Relaxed structures from a DFT study of In on Hf's site near the interface of amorphous HfO2 on amorphous InGaZn4O7

They can include metastable forms and reference structures, such as a clean host or a free molecule. Learned potentials proposed many of the starting structures, and made any amorphous part.

A periodic cell (Ga11Hf39In12O157Zn44, charge +2, net moment 1 μB), relaxed in r2SCAN:
263
Lattice="11 0 0 0 11 0 0 0 26.5684" pbc="T T T"
O 4.481 8.542 0.273
O 10.968 7.137 0.564
O 2.956 6.488 0.661
In 1.457 2.497 0.845
O 9.631 9.48 0.898
Zn 0.096 10.771 1.032
O 6.642 8.759 1.069
Zn 7.383 6.978 1.155
O 6.156 5.492 1.334
Zn 5.921 1.782 1.436
O 1.862 9.959 1.359
O 1.29 4.465 1.471
Zn 2.83 8.34 1.513
In 7.867 10.462 1.609
O 5.234 10.976 1.587
O 10.842 1.546 2.014
Zn 4.418 6 2.009
Zn 3.34 0.052 2.072
Zn 10.163 7.924 2.203
O 7.775 1.42 2.315
O 2.615 1.823 2.463
O 5.354 3.222 2.549
O 8.881 4.094 2.682
Zn 6.907 4.304 2.726
Zn 5.426 9.138 2.666
Ga 9.285 2.328 2.778
O 8.434 7.221 2.782
O 4.162 7.746 2.931
Zn 1.449 5.147 3.228
O 3.437 5.366 3.625
O 7.043 9.934 3.601
Zn 0.971 1.805 3.706
In 3.707 3.184 3.742
O 0.106 6.49 3.658
O 10.254 9.157 3.918
O 4.004 10.515 3.962
In 9.036 5.684 4.131
Zn 5.783 0.266 4.364
O 1.689 3.492 4.435
O 9.951 1.851 4.515
Zn 8.223 8.721 4.534
O 7.074 4.861 4.624
O 2.168 8.339 4.59
Ga 3.566 6.98 4.671
Zn 10.153 10.923 4.733
Ga 0.389 7.934 4.784
O 5.019 2.052 5.021
O 1.285 0.286 5.085
Ga 2.748 10.012 5.153
Zn 6.363 3.347 5.501
O 8.272 7.177 5.672
O 5.039 7.364 5.719
Zn 1.045 4.671 5.914
O 10.046 4.946 5.867
Zn 9.566 3.05 6.108
Zn 6.517 6.133 6.095
O 8.887 10.349 6.099
O 2.394 6.084 6.244
O 6.01 10.839 6.36
Ga 1.188 1.348 6.633
O 0.087 7.916 6.592
O 7.77 2.403 6.724
Zn 5.364 8.976 6.733
Zn 4.679 1.289 6.769
Ga 7.691 0.485 6.927
O 0.465 2.991 6.93
O 5.347 4.493 6.881
O 3.305 9.499 6.878
In 9.464 6.56 7.332
O 2.855 1.137 7.397
Zn 10.21 9.557 7.385
Zn 3.712 5.293 7.491
Zn 1.985 7.665 7.555
O 0.085 0.309 7.694
O 7.628 5.517 7.965
O 6.354 8.348 8.341
In 6.586 3.65 8.42
O 5.235 2.016 8.498
Ga 2.671 10.467 8.46
O 7.707 0.268 8.742
Zn 0.645 3.888 8.719
O 10.702 5.579 8.733
O 3.486 6.909 8.838
O 9.405 8.388 8.769
O 1.456 9.103 8.831
O 2.608 4.16 8.883
Zn 3.319 2.368 9.196
Ga 0.236 0.934 9.432
Zn 4.637 8.37 9.429
Zn 5.757 0.542 9.612
In 6.732 6.47 9.585
O 4.199 10.26 9.593
O 2.04 0.784 9.825
O 10.678 2.606 9.818
In 7.721 9.353 9.804
O 5.342 4.911 10.026
In 10.953 8.953 10.316
Zn 8.281 1.361 10.417
O 7.367 3.124 10.407
In 3.287 5.525 10.446
O 10.108 10.89 10.391
Ga 10.284 5.928 10.462
O 6.056 8.009 10.848
O 8.427 6.138 10.865
O 4.064 2.123 11.032
O 0.542 7.119 11.089
O 6.912 10.994 11.092
Zn 5.57 3.37 11.355
In 3.325 0.009 11.517
O 8.95 8.892 11.528
Zn 8.414 4.281 11.619
O 10.41 4.565 11.723
Zn 10.779 2.644 11.773
O 1.579 9.818 11.94
O 2.277 4.62 12.081
O 3.702 6.908 12.111
Zn 2.058 7.975 12.18
O 9.091 1.616 12.287
Zn 9.434 10.649 12.261
Zn 2.746 2.696 12.397
Zn 8.28 7.387 12.514
Ga 5.167 7.971 12.542
O 4.702 9.758 12.594
Zn 6.367 10.809 12.929
O 1.019 1.841 12.997
Zn 0.573 5.482 13.045
O 5.138 4.04 13.159
O 3.716 0.982 13.447
O 6.533 7.065 13.425
O 8.17 4.13 13.556
Zn 3.483 5.163 13.606
Zn 1.055 10.897 13.688
O 6.533 1.637 13.763
Ga 8.262 2.292 13.837
O 9.536 6.676 13.845
O 1.355 7.17 13.801
O 10.202 10.032 13.944
Zn 6.468 5.118 13.974
Zn 10.684 8.155 14.298
O 7.131 9.628 14.316
O 2.956 3.249 14.405
O 10.943 4.29 14.619
Zn 4.093 10.31 14.592
Hf 4.806 2.274 14.664
O 4.509 8.245 14.757
O 2.199 9.813 14.901
Hf 1.141 2.722 14.984
O 9.296 1.553 15.171
Hf 9.274 5.265 15.282
O 3.094 5.822 15.43
Hf 2.578 7.788 15.394
Hf 8.699 10.358 15.38
Hf 6.516 7.876 15.522
O 7.272 5.931 15.609
O 0.943 0.914 15.68
O 4.747 0.724 16.014
O 5.126 3.817 16.023
O 0.57 8.173 16.13
O 8.551 8.384 16.094
O 8.197 3.779 16.221
O 7.482 0.519 16.502
O 1.857 3.365 16.819
O 10.137 10.186 16.861
Hf 1.308 10.302 16.884
O 5.369 6.572 17.012
O 5.896 9.112 17.022
Hf 3.413 4.694 17.094
O 9.85 5.977 17.081
Hf 8.71 2.087 17.178
O 2.884 8.777 17.185
Hf 6.605 4.748 17.361
Hf 10.142 7.944 17.531
Hf 5.817 0.089 17.649
O 2.004 0.681 18.125
O 10.229 3.399 18.119
O 10.201 0.944 18.211
Hf 4.463 7.937 18.182
O 7.252 2.891 18.317
O 2.964 6.244 18.337
Hf 0.995 2.316 18.492
O 4.896 4.294 18.493
O 7.713 5.854 18.745
O 0.401 9.297 18.665
O 8.749 8.614 18.905
O 7.506 0.286 18.954
O 4.702 9.895 18.959
O 5.106 1.511 19.198
O 2.315 3.803 19.246
Hf 9.578 5.088 19.198
O 0.195 6.718 19.227
Hf 9.312 10.537 19.577
O 5.613 7.399 19.818
Hf 4.197 3.257 20.081
Hf 1.826 5.675 20.088
Hf 7.207 1.995 20.266
Hf 7.652 7.62 20.264
O 8.626 3.657 20.398
Hf 1.114 8.837 20.432
O 0.622 1.999 20.488
O 2.729 7.571 20.64
O 2.407 10.347 20.605
Hf 4.371 10.993 20.555
O 8.995 1.149 20.756
O 10.945 4.655 20.758
O 8.968 6.364 20.979
O 5.908 3.405 21.111
O 10.865 10.369 21.053
O 3.346 1.694 21.176
O 3.586 5.022 21.19
O 8.371 9.505 21.258
O 6.2 0.498 21.379
Hf 10.005 2.747 21.562
Hf 4.701 7.369 21.665
Hf 1.58 0.768 21.84
O 4.711 9.436 21.872
O 6.727 7.975 22.123
O 10.971 7.966 22.051
O 1.397 5.931 22.327
Hf 10.229 5.899 22.497
O 5.804 5.879 22.634
O 7.902 2.533 22.688
Hf 6.607 10.017 22.676
Hf 9.938 9.818 22.861
O 10.843 1.184 22.956
O 1.768 3.247 22.956
Hf 6.541 4.042 22.956
O 1.552 9.726 23.01
Hf 2.974 4.702 23.145
O 10.334 3.94 23.206
O 3.575 7.205 23.35
O 8.289 5.42 23.533
Hf 1.56 7.704 23.474
O 8.311 10.84 23.544
O 4.634 3.514 23.637
O 2.394 0.979 23.77
O 8.878 8.2 23.757
O 5.745 0.707 24.114
Hf 7.103 7.091 24.089
O 6.028 8.856 24.431
Hf 0.564 2.499 24.485
O 0.003 6.734 24.506
Hf 7.743 1.427 24.637
Hf 4.073 1.855 24.804
O 10.779 9.661 24.79
Zn 9.122 4.098 24.865
O 2.483 5.671 24.889
O 7.16 3.513 25.006
Hf 1.844 10.452 25.03
O 9.52 2.157 25.116
O 5.613 6.087 25.252
O 2.279 8.454 25.256
Hf 3.937 7.139 25.482
O 2.426 2.901 25.595
O 10.99 4.116 25.727
Hf 9.841 8.09 25.672
O 3.627 0.095 25.8
O 8.155 7.036 25.928
O 0.772 0.902 26.028
In 5.552 10.191 26.055
O 7.348 0.316 26.297
Zn 5.921 4.414 26.278
O 5.205 2.606 26.356
Hf 1.097 5.644 26.421

A periodic cell (Ga11Hf39In12O157Zn44, charge -1), relaxed in r2SCAN:
263
Lattice="11 0 0 0 11 0 0 0 26.5684" pbc="T T T"
O 4.361 8.505 0.277
O 10.936 7.111 0.553
O 2.92 6.433 0.701
In 1.509 2.469 0.852
O 9.722 9.501 0.854
O 6.831 8.906 1.032
Zn 7.375 7.059 1.129
Zn 0.187 10.757 1.065
O 6.181 5.527 1.334
Zn 5.933 1.758 1.365
O 1.253 4.426 1.498
Zn 2.84 8.338 1.528
In 7.981 10.516 1.579
O 1.834 9.928 1.655
O 5.187 10.975 1.693
O 10.891 1.547 2.044
Zn 4.439 6.034 1.982
Zn 3.334 0.019 2.229
Zn 10.171 7.94 2.173
O 7.84 1.417 2.363
O 2.646 1.839 2.496
Zn 5.562 9.095 2.55
O 5.446 3.179 2.585
O 8.924 4.101 2.688
Zn 6.946 4.326 2.696
Ga 9.338 2.339 2.788
O 8.464 7.213 2.804
O 4.246 7.775 2.958
Zn 1.5 5.136 3.229
O 3.475 5.383 3.627
O 7.073 9.938 3.634
Zn 1.015 1.812 3.732
In 3.774 3.188 3.732
O 0.146 6.471 3.678
O 10.264 9.148 3.922
In 9.078 5.676 4.131
O 3.98 10.593 4.105
Zn 5.801 0.238 4.348
Zn 8.217 8.644 4.441
O 9.987 1.866 4.538
O 1.751 3.492 4.471
O 7.114 4.865 4.63
Ga 3.625 7.005 4.649
O 2.196 8.324 4.62
Zn 10.139 10.921 4.725
Ga 0.408 7.931 4.777
O 5.055 2.053 5.047
O 1.259 0.269 5.121
Ga 2.725 10.002 5.216
Zn 6.391 3.349 5.477
O 8.292 7.177 5.687
O 5.052 7.348 5.77
Zn 1.07 4.668 5.922
O 10.069 4.944 5.887
Zn 9.58 3.05 6.119
Zn 6.55 6.126 6.1
O 8.925 10.398 6.142
O 2.401 6.077 6.275
O 6.02 10.832 6.396
O 0.103 7.926 6.592
Ga 1.19 1.34 6.654
Zn 5.385 8.98 6.742
Zn 4.682 1.277 6.765
O 7.785 2.413 6.752
Ga 7.696 0.492 6.948
O 5.37 4.494 6.887
O 3.289 9.458 6.93
O 0.475 2.985 6.951
In 9.482 6.567 7.34
O 2.863 1.116 7.412
Zn 10.216 9.558 7.39
Zn 3.737 5.3 7.489
Zn 2.011 7.67 7.554
O 0.128 0.288 7.739
O 7.646 5.52 7.99
In 6.6 3.643 8.418
O 6.359 8.345 8.362
O 5.241 2.012 8.503
Ga 2.661 10.455 8.489
Zn 0.658 3.888 8.732
O 7.708 0.27 8.766
O 10.702 5.572 8.75
O 9.412 8.386 8.773
O 2.62 4.148 8.889
O 3.504 6.899 8.852
O 1.463 9.079 8.87
Zn 3.333 2.359 9.204
Ga 0.243 0.934 9.466
Zn 4.64 8.364 9.458
Zn 5.751 0.543 9.629
In 6.737 6.464 9.61
O 4.2 10.255 9.61
O 2.048 0.784 9.849
O 10.677 2.607 9.824
In 7.712 9.345 9.813
O 5.35 4.897 10.033
In 10.95 8.948 10.339
Zn 8.268 1.355 10.442
O 7.37 3.121 10.412
O 10.106 10.89 10.41
In 3.296 5.515 10.454
Ga 10.278 5.922 10.478
O 8.427 6.13 10.888
O 6.05 7.998 10.87
O 4.077 2.111 11.043
O 0.529 7.112 11.106
O 6.902 10.989 11.109
Zn 5.575 3.363 11.369
O 8.937 8.873 11.515
In 3.325 10.993 11.538
Zn 8.405 4.276 11.644
O 10.404 4.556 11.733
Zn 10.75 2.636 11.785
O 1.58 9.796 11.93
O 2.273 4.606 12.069
O 3.708 6.898 12.1
Zn 2.065 7.96 12.195
O 9.067 1.607 12.312
Zn 9.401 10.636 12.266
Zn 2.728 2.679 12.385
Zn 8.297 7.392 12.563
Ga 5.162 7.956 12.589
O 4.707 9.747 12.591
O 1.009 1.822 12.96
Zn 6.368 10.795 12.958
Zn 0.539 5.471 13.079
O 5.126 4.027 13.165
O 6.544 7.031 13.426
O 3.697 0.944 13.458
O 8.159 4.112 13.561
Zn 3.46 5.132 13.615
Zn 1.043 10.864 13.693
O 6.524 1.634 13.786
O 1.387 7.125 13.797
Ga 8.259 2.284 13.891
O 9.553 6.661 13.882
O 10.205 9.972 13.886
Zn 6.463 5.093 13.985
O 7.162 9.593 14.277
O 2.926 3.214 14.377
Zn 10.739 8.124 14.356
O 10.913 4.27 14.628
Zn 4.067 10.269 14.608
Hf 4.782 2.252 14.677
O 4.511 8.212 14.72
O 2.178 9.719 14.881
Hf 1.114 2.692 14.98
O 9.326 1.536 15.191
Hf 9.264 5.255 15.349
O 3.094 5.759 15.436
Hf 2.577 7.72 15.446
Hf 8.738 10.327 15.377
Hf 6.5 7.852 15.541
O 0.983 0.849 15.584
O 7.251 5.897 15.614
O 4.741 0.699 16.013
O 5.072 3.773 16.036
O 8.465 8.348 16.107
O 8.177 3.746 16.216
O 0.642 7.953 16.176
O 7.506 0.482 16.503
O 10.239 10.005 16.635
O 1.812 3.318 16.795
Hf 1.301 10.288 16.875
O 5.366 6.594 17.012
O 5.868 9.123 17.007
Hf 3.36 4.644 17.132
O 9.807 6.034 17.112
Hf 8.704 2.061 17.242
O 2.898 8.803 17.198
Hf 6.586 4.721 17.377
Hf 10.094 8.034 17.49
Hf 5.832 0.095 17.658
O 1.929 0.72 18.075
O 10.228 3.53 18.057
Hf 4.462 7.937 18.206
O 10.156 1.045 18.288
O 7.22 2.89 18.331
O 2.953 6.255 18.301
Hf 0.885 2.325 18.515
O 4.867 4.294 18.499
O 7.67 5.806 18.715
O 0.314 9.405 18.667
O 8.713 8.688 18.895
O 7.515 0.346 18.959
O 4.729 9.898 18.964
O 5.063 1.515 19.182
O 2.295 3.834 19.195
Hf 9.546 5.126 19.182
O 0.245 6.848 19.293
Hf 9.355 10.614 19.57
O 5.621 7.444 19.845
Hf 4.164 3.26 20.095
Hf 1.811 5.692 20.093
Hf 7.194 2.012 20.319
Hf 7.645 7.745 20.327
O 8.636 3.653 20.367
Hf 1.065 8.805 20.401
Hf 4.329 0.004 20.536
O 0.609 2.026 20.515
O 2.371 10.35 20.531
O 2.742 7.591 20.598
O 10.925 4.693 20.736
O 8.968 1.136 20.844
O 8.948 6.427 20.933
O 5.874 3.433 21.109
O 10.874 10.38 21.064
O 3.308 1.699 21.17
O 3.534 5.003 21.192
O 8.382 9.526 21.259
O 6.155 0.515 21.369
Hf 9.985 2.764 21.579
Hf 4.669 7.43 21.69
Hf 1.559 0.74 21.837
O 4.64 9.491 21.903
O 10.929 8.014 22.062
O 6.676 8.068 22.168
O 1.372 5.972 22.307
Hf 10.181 5.924 22.48
O 7.844 2.575 22.648
O 5.751 5.927 22.619
Hf 9.835 9.888 22.838
Hf 6.481 10.124 22.793
O 10.82 1.171 22.949
O 1.697 3.288 22.964
Hf 6.515 4.097 22.978
O 1.675 9.725 22.97
O 10.272 3.97 23.202
Hf 2.925 4.712 23.159
O 8.248 5.518 23.444
O 3.528 7.246 23.357
Hf 1.507 7.731 23.476
O 4.592 3.54 23.641
O 8.236 10.896 23.575
O 2.356 1.024 23.759
O 8.809 8.284 23.786
O 5.71 0.743 24.072
Hf 7.062 7.123 24.1
Hf 0.518 2.491 24.497
O 10.927 6.732 24.47
O 5.963 8.892 24.485
Hf 7.717 1.531 24.667
O 10.794 9.649 24.694
Hf 4.08 1.87 24.848
Zn 9.108 4.168 24.893
O 2.415 5.691 24.889
O 7.16 3.599 24.969
Hf 1.858 10.456 24.967
O 9.52 2.107 25.097
O 5.569 6.116 25.251
O 2.166 8.443 25.282
Hf 3.878 7.166 25.51
O 2.363 2.921 25.583
Hf 9.834 8.104 25.635
O 10.942 4.122 25.738
O 3.628 0.059 25.771
O 8.169 7.01 25.905
O 0.806 0.857 26.053
In 5.538 10.113 26.206
Zn 5.875 4.416 26.265
O 7.219 0.492 26.362
O 5.076 2.633 26.382
Hf 1.07 5.615 26.443

A periodic cell (Ga11Hf39In12O157Zn44, net moment 1 μB), relaxed in r2SCAN:
263
Lattice="11 0 0 0 11 0 0 0 26.5684" pbc="T T T"
O 4.469 8.583 0.351
O 10.988 7.161 0.56
O 2.979 6.53 0.659
In 1.441 2.509 0.853
O 9.639 9.502 0.873
O 6.669 8.793 1.028
Zn 0.13 10.766 1.04
Zn 7.382 6.991 1.132
O 6.164 5.499 1.328
Zn 5.905 1.81 1.425
O 1.313 4.487 1.468
Zn 2.809 8.329 1.54
O 1.835 9.939 1.553
In 7.876 10.495 1.582
O 5.224 10.994 1.635
O 10.845 1.554 2.032
Zn 4.423 6.011 1.99
Zn 3.333 0.059 2.123
Zn 10.169 7.938 2.18
O 7.784 1.428 2.342
O 2.614 1.842 2.473
O 5.391 3.224 2.607
Zn 5.443 9.138 2.622
O 8.9 4.103 2.689
Zn 6.923 4.33 2.717
Ga 9.291 2.334 2.791
O 8.443 7.228 2.776
O 4.197 7.747 2.959
Zn 1.463 5.153 3.226
O 3.442 5.375 3.625
O 7.054 9.933 3.585
Zn 0.981 1.809 3.714
In 3.718 3.192 3.743
O 0.113 6.487 3.664
O 10.257 9.157 3.911
O 4.004 10.531 4.002
In 9.05 5.691 4.131
Zn 5.793 0.264 4.346
O 1.697 3.499 4.445
O 9.958 1.857 4.529
Zn 8.222 8.695 4.482
O 7.096 4.867 4.636
O 2.177 8.332 4.602
Ga 3.589 6.984 4.668
Zn 10.148 10.923 4.727
Ga 0.393 7.939 4.777
O 5.018 2.044 5.037
O 1.279 0.281 5.093
Ga 2.743 10.008 5.165
Zn 6.358 3.347 5.475
O 8.282 7.186 5.669
O 5.04 7.348 5.753
Zn 1.048 4.675 5.917
O 10.05 4.949 5.875
Zn 9.565 3.055 6.114
Zn 6.533 6.129 6.106
O 8.898 10.362 6.105
O 2.396 6.081 6.254
O 6.019 10.83 6.358
Ga 1.187 1.347 6.636
O 0.092 7.92 6.585
O 7.77 2.405 6.728
Zn 5.371 8.975 6.74
Zn 4.683 1.273 6.77
Ga 7.694 0.486 6.93
O 0.467 2.991 6.933
O 5.348 4.483 6.878
O 3.303 9.488 6.888
In 9.467 6.569 7.335
O 2.856 1.127 7.397
Zn 10.214 9.559 7.384
Zn 3.721 5.297 7.49
Zn 1.996 7.668 7.549
O 0.089 0.309 7.699
O 7.625 5.525 7.967
O 6.354 8.343 8.348
In 6.587 3.645 8.413
O 5.237 2.007 8.497
Ga 2.669 10.462 8.465
O 7.706 0.265 8.744
Zn 0.648 3.885 8.723
O 10.695 5.569 8.734
O 3.488 6.905 8.838
O 9.408 8.383 8.758
O 1.448 9.102 8.825
O 2.611 4.151 8.88
Zn 3.324 2.361 9.199
Ga 0.238 0.931 9.437
Zn 4.641 8.36 9.451
Zn 5.752 0.543 9.627
In 6.739 6.461 9.607
O 4.199 10.253 9.591
O 2.042 0.783 9.826
O 10.67 2.602 9.81
In 7.715 9.343 9.801
O 5.345 4.897 10.017
In 10.957 8.947 10.325
Zn 8.276 1.358 10.421
O 7.372 3.123 10.398
In 3.289 5.518 10.446
O 10.105 10.883 10.382
Ga 10.288 5.921 10.467
O 8.435 6.126 10.874
O 6.055 7.999 10.857
O 4.078 2.105 11.03
O 0.552 7.11 11.074
O 6.913 10.989 11.093
Zn 5.577 3.363 11.358
O 8.947 8.869 11.501
In 3.327 10.992 11.524
Zn 8.417 4.272 11.633
O 10.418 4.555 11.721
Zn 10.767 2.632 11.771
O 1.585 9.795 11.912
O 2.284 4.602 12.067
O 3.717 6.897 12.087
Zn 2.074 7.96 12.181
Zn 9.411 10.635 12.245
O 9.08 1.606 12.29
Zn 2.742 2.676 12.385
Zn 8.307 7.388 12.55
Ga 5.17 7.955 12.579
O 4.713 9.746 12.576
Zn 6.377 10.791 12.942
O 1.019 1.825 12.959
Zn 0.553 5.463 13.071
O 5.14 4.022 13.154
O 3.709 0.947 13.447
O 6.554 7.028 13.414
O 8.177 4.112 13.554
Zn 3.478 5.131 13.603
Zn 1.052 10.868 13.685
O 6.54 1.627 13.773
O 1.396 7.123 13.782
Ga 8.273 2.282 13.867
O 9.567 6.66 13.869
O 10.217 9.976 13.868
Zn 6.48 5.089 13.974
Zn 10.751 8.128 14.334
O 7.167 9.594 14.269
O 2.946 3.215 14.38
O 10.93 4.273 14.629
Zn 4.081 10.269 14.594
Hf 4.801 2.245 14.666
O 4.524 8.21 14.708
O 2.191 9.725 14.872
Hf 1.133 2.695 14.975
O 9.333 1.534 15.173
Hf 9.283 5.264 15.343
O 3.113 5.761 15.426
Hf 2.587 7.72 15.428
Hf 8.748 10.331 15.356
Hf 6.51 7.847 15.526
O 0.993 0.855 15.585
O 7.267 5.894 15.606
O 4.763 0.694 16.003
O 5.099 3.769 16.026
O 8.482 8.344 16.082
O 8.205 3.755 16.219
O 0.653 7.96 16.16
O 7.533 0.475 16.512
O 10.248 10.012 16.617
O 1.833 3.315 16.799
Hf 1.312 10.286 16.862
O 5.382 6.582 17.009
O 5.881 9.113 16.997
Hf 3.389 4.633 17.107
O 9.829 6.035 17.119
Hf 8.734 2.063 17.221
O 2.907 8.788 17.19
Hf 6.606 4.713 17.369
Hf 10.092 8.043 17.458
Hf 5.853 0.079 17.647
O 1.947 0.708 18.074
O 10.253 3.528 18.062
Hf 4.472 7.928 18.196
O 10.17 1.047 18.286
O 7.244 2.862 18.322
O 2.973 6.233 18.291
Hf 0.91 2.317 18.512
O 4.888 4.275 18.492
O 7.688 5.786 18.719
O 0.302 9.411 18.659
O 8.714 8.672 18.867
O 4.736 9.89 18.95
O 7.515 0.301 18.977
O 5.088 1.505 19.19
O 2.317 3.815 19.213
Hf 9.559 5.11 19.181
O 0.298 6.869 19.33
Hf 9.377 10.595 19.553
O 5.658 7.447 19.832
Hf 4.188 3.248 20.089
Hf 1.858 5.693 20.07
Hf 7.208 1.984 20.302
Hf 7.678 7.74 20.319
O 8.644 3.638 20.372
Hf 1.072 8.776 20.377
O 0.628 2.018 20.519
O 2.385 10.326 20.519
Hf 4.334 10.991 20.519
O 2.786 7.595 20.561
O 10.945 4.69 20.741
O 8.983 1.115 20.839
O 8.98 6.417 20.932
O 5.898 3.409 21.115
O 10.903 10.369 21.061
O 3.318 1.683 21.17
O 3.591 5.033 21.174
O 8.458 9.482 21.236
O 6.159 0.497 21.392
Hf 10.001 2.742 21.568
Hf 4.698 7.421 21.657
Hf 1.571 0.71 21.823
O 4.636 9.477 21.892
O 10.951 8.015 22.087
O 6.698 8.082 22.174
O 1.41 6 22.303
Hf 10.241 5.906 22.447
O 5.785 5.923 22.622
O 7.865 2.542 22.666
Hf 9.838 9.877 22.817
Hf 6.424 10.125 22.821
O 10.839 1.179 22.945
O 1.769 3.359 23.007
Hf 6.557 4.085 22.969
O 1.694 9.744 22.985
Hf 3.007 4.775 23.146
O 10.308 3.954 23.195
O 3.553 7.238 23.327
O 8.285 5.507 23.448
Hf 1.536 7.753 23.491
O 8.223 10.874 23.545
O 4.638 3.543 23.65
O 2.338 1.054 23.768
O 8.815 8.284 23.808
O 5.681 0.654 24.141
Hf 7.094 7.107 24.077
Hf 0.556 2.52 24.47
O 10.986 6.741 24.508
O 5.834 8.797 24.506
Hf 7.774 1.525 24.652
O 10.818 9.636 24.709
Hf 4.04 1.929 24.864
Zn 9.142 4.176 24.891
O 2.51 5.736 24.898
O 7.19 3.584 24.964
Hf 1.84 10.487 24.98
O 9.549 2.119 25.094
O 5.603 6.093 25.252
O 2.286 8.498 25.277
Hf 3.984 7.23 25.454
O 2.383 2.94 25.616
Hf 9.842 8.108 25.647
O 10.982 4.144 25.738
O 3.58 0.125 25.821
O 8.174 7.016 25.921
O 0.782 0.889 26.057
In 5.508 10.251 26.093
O 7.303 0.393 26.31
Zn 5.906 4.393 26.256
O 5.121 2.606 26.382
Hf 1.116 5.666 26.406
